Task: estimate the r2SCAN result for Ni2ZnSi in P4/mmm.
Answer: average Bader charge of Ni -0.44 e, average Bader charge of Zn 0.25 e and average Bader charge of Si 0.63 e

Q: What does r2SCAN+rVV10 give for SnSeS in P6_3mc?
A: The avg. Bader vol. (Sn) is 15.5 Å^3, the avg. Bader vol. (Se) is 30.4 Å^3 and the avg. Bader vol. (S) is 28.4 Å^3.

Task: estimate the r2SCAN result for Ni9RuGa2 in P4/mmm.
Answer: interband ε2 at 3 eV 12 and interband ε2 at 5 eV 6.2

Q: What does r2SCAN give for KRa2IO6 in Fm-3m?
A: The calculated minimum direct band gap with spin-orbit coupling is 3.61 eV.

Task: estimate the r2SCAN result for Sc2AgZn3 in Fmmm.
Answer: elastic stiffness C11 114 GPa, elastic stiffness C12 48.7 GPa, elastic stiffness C13 51.4 GPa, elastic stiffness C22 187 GPa, elastic stiffness C23 59.6 GPa and elastic stiffness C33 185 GPa

Q: What does r2SCAN give for Cs2BaP2O6 in R-3m?
A: The modulus of rigidity is 20.4 GPa, the Young's modulus E is 54.7 GPa, the Poisson's ratio (μ) is 0.34, the mass density is 4.41 g/cm3, the bulk modulus is 55.9 GPa and the universal anisotropy index A^U is 1.5.

Q: What does r2SCAN give for Ni5ZnAl4 in P4/mmm?
A: The zinc electric field gradient (Vzz) is -0.29 ×10²¹ V/m², the η of the EFG at Zn is 0.00, the Zn quadrupolar coupling constant CQ (absolute value) is 0.870 MHz and the highest Zn NQR frequency is 0.261 MHz.

Task: estimate the r2SCAN result for Dy3NiGaSe7 in P6_3.
Answer: me* in the ab plane 6.6 m0 and effective mass of electrons along the crystallographic c axis 5.5 m0